DFT-HSE06 predicts that a C atom (bonded to 1 H at 1.10 Å and 3 Si at 1.86 to 1.87 Å; bonded to the added H; 1.0 Å into the 4H-SiC from the interface at the Si face (0001) of 4H-SiC) at a Si vacancy with added 2 H (charge 0; 3.0 Å into the 4H-SiC from the interface at the Si face (0001) of 4H-SiC) in a stack of SiO2 on the polar planes of SiC (4H polytype) (remark: one small model of the interface) has an intrinsic-atomic-orbital (IAO) charge of C (ground state) of -1.02 e.
DFT-HSE06 gives an added C atom (bonded to 2 O at 1.25 to 1.27 Å and 1 In at 2.23 Å; 4.1 Å into the amorphous InGaZnO4 from the interface) at C on O's site with added H (charge +5; 5.2 Å into the amorphous InGaZnO4 from the interface) in a stack of bilayer of a-SiO2 on top of a-InGaZnO4 (remark: one small model of the interface; includes a wider rearrangement of the stack; an unsure alignment; atoms move off their sites) an intrinsic-atomic-orbital (IAO) charge of C (ground state) of 0.36 e.